Within r²SCAN+U, La2FeGaO6 (P21/c) is found to have an E_f of -2.94 eV/atom.

GaIn3F6 (Fmmm) was studied in DFT (r2SCAN), where its E_f equals -2.19 eV/atom.

CaSrO2 (P4/mmm) was studied in DFT (r2SCAN), where its E_f equals -3.04 eV/atom.

Within DFT (r2SCAN), MgZnO2 (I-42d) is found to have an E_f of -2.24 eV/atom.

Sn2CsCl5 (I4/mcm) was studied in r²SCAN+rVV10, where its E_f equals -1.55 eV/atom.

In3Ru (P42/mnm) was studied in DFT (r2SCAN), where its E_f equals -0.24 eV/atom.

Within DFT (r2SCAN), Pt3CaP (P4/nmm) is found to have an E_f of -0.97 eV/atom.

Within DFT (r2SCAN), KHoC2O6 (C2/c) is found to have an E_f of -2.34 eV/atom.

Within r²SCAN+U, LuWO4 (I41/a) is found to have an E_f of -2.92 eV/atom.

Within DFT (r2SCAN), KYN4H8 (C2/c) is found to have an E_f of -0.62 eV/atom.

Within DFT (r2SCAN), AsPO5 (P212121) is found to have an E_f of -1.74 eV/atom.

potassium iron trifluoride (KFeF3) (Cmmm) was studied in r²SCAN+U, where its E_f equals -2.78 eV/atom.

Within DFT (r2SCAN), La2BaO4 (Fd-3m) is found to have an E_f of -3.41 eV/atom.

Within DFT (r2SCAN), TlH5P2O8 (C2/c) is found to have an E_f of -1.64 eV/atom.

Within r²SCAN+U, Mo2Gd5O12 (P1) is found to have an E_f of -3.27 eV/atom.

Within DFT (r2SCAN), stillwellite-type lead borophosphate is found to have an E_f of -2.29 eV/atom.

Within r²SCAN+rVV10, AuPb2I7 (P-1) is found to have an E_f of -0.46 eV/atom.

Within r²SCAN+rVV10, InLaBa3S6 (R-3c) is found to have an E_f of -2.15 eV/atom.

WScYO6 (P-31c) was studied in DFT (r2SCAN), where its E_f equals -3.23 eV/atom.

bismuth orthotantalate (BiTaO4) (I41/a) was studied in DFT (r2SCAN), where its E_f equals -2.36 eV/atom.

barium pyroborate (Ba2B2O5) (P21/c) was studied in DFT (r2SCAN), where its E_f equals -2.97 eV/atom.

Within DFT (r2SCAN), AlAgSeS (I212121) is found to have an E_f of -0.82 eV/atom.

Within r²SCAN+rVV10, Ba3SrS4 (Cmmm) is found to have an E_f of -2.44 eV/atom.

Cu3TaTe2Se2 (Cmm2) was studied in r²SCAN+rVV10, where its E_f equals -0.43 eV/atom.

InY2 (P63/mmc) was studied in DFT (r2SCAN), where its E_f equals -0.50 eV/atom.

Within DFT (r2SCAN), Ag5LaF8 (I-4m2) is found to have an E_f of -2.07 eV/atom.

calcium ruthenium trioxide (CaRuO3) (Cmcm) was studied in DFT (r2SCAN), where its E_f equals -2.07 eV/atom.

ZnCe2BaS5 (I4/mcm) was studied in DFT (r2SCAN), where its E_f equals -2.12 eV/atom.

Within r²SCAN+rVV10, BeCdTe2 (Pna21) is found to have an E_f of -0.47 eV/atom.

Within DFT (r2SCAN), lanthanum indium oxide (LaInO3) (P63cm) is found to have an E_f of -2.77 eV/atom.

Within DFT (r2SCAN), CoBaN3 (C2/m) is found to have an E_f of -0.41 eV/atom.

HfCuSr2S5 (Cmc21) was studied in DFT (r2SCAN), where its E_f equals -1.73 eV/atom.